First-principles data

Crystal	Space group	System	Method	Remark	Result
clean W(110)	-	reaction SiH2Cl2 → SiH2Cl* + Cl* (dissociative adsorption), 1.13 nm² supercell	rev-vdW-DF2//r²SCAN+rVV10	r2SCAN+rVV10 missed its lab check on barriers; a barrierless path may exist; a lower path may exist	activation barrier from the adsorbed state 0.04 eV; transition state energy with respect to the isolated reactants -2.67 eV; activation energy for the back reaction 0.77 eV
unpassivated monoclinic HfO2(-111) surface	-	reaction Hf(NEtMe)4 → Hf(NEtMe)3* + NEtMe* (dissociative adsorption), 1.31 nm² supercell	r²SCAN+rVV10	-	ZPE contribution to the overall reaction energy, from the separated reactants to the product 0.05 eV
clean Ru(0001)	-	CF3C2H4SH adsorbed, surface cell area 1.01 nm²	transition-state theory on r²SCAN+rVV10	-	E_a(molecular desorption, 250 °C) in the Arrhenius rate law 1.85 eV; log10 of the pre-exponential for desorption of the adsorbed molecule without reaction, in s⁻¹, at 250 °C 18.5; 150 °C rate constant for desorption as the intact molecule, as log10(k/s⁻¹) -3.5; 250 °C rate constant for desorption as the intact molecule, as log10(k/s⁻¹) 0.7; 350 °C rate constant for desorption as the intact molecule, as log10(k/s⁻¹) 3.5; 450 °C rate constant for desorption as the intact molecule, as log10(k/s⁻¹) 5.6
α-quartz SiO2	No. 154	pair made of a vacant oxygen site and a tin-on-silicon substitution, total magnetization (μB): 1 for q = +1, 0 for q = 0	DD-r²SCAN	one charge is never the lowest (negative U)	mass-weighted displacement ΔQ between charge states +1 and 0 10.58 amu^½ Å; peak atomic displacement for the +1/0 charge-state pair 1.45 Å
MoO2(NH3)* → MoO(NH2)(OH)* on the Mo/N-terminated β-Mo2N(001) surface	-	-	rev-vdW-DF2	this method puts whole depositions too far uphill	reaction energy with each species adsorbed separately 0.25 eV
the Σ57 (227)[1-10] symmetric tilt grain boundary in bcc Mo	-	-	DFT-r2SCAN	this method missed its lab check	excess energy of the grain boundary per unit area 2.21 J m⁻²; excess volume per area, ΔV/A 0.29 Å
Ge (Fd-3m) with As on 0.781% of the Ge sites (3.4×10²⁰ cm⁻³)	-	periodic array of neutral dopants, at the undoped r2SCAN lattice, no spin-orbit coupling, conduction band edge taken at L	LAK on r²SCAN geometries	not checked against measurements	rms electron–impurity matrix element times supercell volume at momentum transfer 0.96 Å⁻¹, 0.02 eV from the band edge 150 eV Å³
the aqueous cleavage of the Si-H bond of Si(GeH3)3-H (a cluster model of SiGe) by HF	-	3 further explicit waters, etchant at 1 mol/L, associative path	ωB97M-V/SMD//B3LYP-D4	this method missed its lab check	relative electronic energy of the pre-reactive complex (separated reactants set to zero) -24.2 kJ mol⁻¹; electronic energy of TS1 (Si–F bond formation and 2 H transfers) relative to the separated reactants 31.1 kJ mol⁻¹; ΔE_elec of the intermediate (adduct) vs. separated reactants 29.5 kJ mol⁻¹; E_el(TS2, Si–H breaking and H transfer) − E_el(separated reactants) 53.1 kJ mol⁻¹; electronic energy of the exit-channel complex relative to the separated-reactant asymptote -54.8 kJ mol⁻¹
NMe3 adsorbed on bare NiSi(010), in the setting Pnma, whose b is the shortest axis	-	molecular adsorption, coverage 0.89 nm⁻²	rev-vdW-DF2	the thin slab distorts	shortest adsorbate–surface N–Si distance 2.09 Å
O solute atom at the [001] symmetric tilt Σ5 (210) grain boundary in face-centred cubic Rh	-	A = 0.81 nm² per solute	DFT-PBEsol	the same calculation in r2SCAN missed its lab check	minimum segregation energy over all sites, relative to an interstitial site in bulk Rh (negative if bound) -1.65 eV
Ta(110) with 3.3×10¹⁴ cm⁻² Cl adsorbed on the terrace	-	etch step *TaCl4 + *Cl → TaCl5(g) (the Ta is an adatom, and takes Cl from the terrace), 1.23 nm² supercell	RPBE//r²SCAN+rVV10	not checked against measurements; its electronic state is in doubt	reaction energy to the most stable adsorbed product state found 0.99 eV; desorption energy of the gaseous product from its lowest adsorbed form found 1.84 eV
one He atom on free-standing pristine monolayer 1T-HfS2	-	at the transition state for passing through	HSE06-D3(BJ) on r²SCAN+rVV10 geometries	bonds of the sheet break open	calculated Γ-point band gap (48-atom sheet supercell) 2.23 eV
amorphous In-Ga mixed oxide with a molar In-to-Ga ratio of 1:1	-	O atom (bonded to 1 In and 2 Ga; 3.22 Å from the defect) at an O vacancy holding two H (charge +2; as one H on metal and a hydroxyl; the missing O was bonded to 1 In and 2 Ga; nearest metals In at 2.0 Å, Ga at 2.2 Å, Ga at 2.2 Å, Ga at 3.2 Å and In at 3.3 Å)	DFT-r2SCAN	such values missed their lab check; a learned potential made the glass; the structure isn't a minimum in HSE06	NQCC C_Q for ¹⁷O 5.40 MHz; electric field gradient asymmetry parameter 0.51
an O vacancy near the interface of amorphous Al2O3 on amorphous In3GaZn2O8	-	1.4 Å into the amorphous In3GaZn2O8 from interface 2, at a site bonded to 1 Ga + 2 In + 1 Zn, Fermi level at the VBM of amorphous In3GaZn2O8, against O2 molecules	DFT-HSE06	one site in one model; not converged with the cell's size; not checked against measurements	defect formation energy in charge state +1 1.85 eV; defect formation energy in charge state 0 3.67 eV
rutile SnO2	P42/mnm	Mg on Sn's site, charge +1, spin 3/2, about Cs symmetry, nucleus: Sn with 6 O at 2.02 to 2.08 Å, 3.61 Å from the atom with the most spin, mean of 2 alike	PBEsol on HSE06 geometries	a lower, rearranged state exists; the ground state is unsure; not a gapped ground state in this method; the isotropic part lacks core polarization	¹¹⁹Sn isotropic hyperfine parameter 19.6 MHz; axial hyperfine parameter b(¹¹⁹Sn) in A∥ = a + 2b -0.29 MHz
the gas-phase reaction CrO2(OtBu)2 → CrO2(OH)(OtBu) + Me2C=CH2	-	-	CCSD(T)//PBE0-D3(BJ)	not checked against measurements	enthalpy of reaction at 298 K 87.7 kJ mol⁻¹